DFT results

* Mo(110) (clean) vs. a-TiO2 (4.1 OH nm⁻²), initial uptake of TiCl4 with no inhibitor, precursor at 10 Pa: transition-state theory on optB88-vdW//r²SCAN+rVV10 (no better than guessing on published processes) (remark: r2SCAN+rVV10 missed its lab check on sticking probabilities; first steps on ideal surfaces, not a film's selectivity; one patch of a glass that a learned potential made; this approach missed its lab check on selectivity; uptake on Mo(110) may be too high; uptake on TiO2 may be too high) base-10 logarithm of the uptake rate on Mo(110) relative to TiO2 at 150 °C 0.0, base-10 logarithm of the uptake rate on Mo(110) relative to TiO2 at 250 °C 0.0, base-10 logarithm of the uptake rate on Mo(110) relative to TiO2 at 350 °C 0.0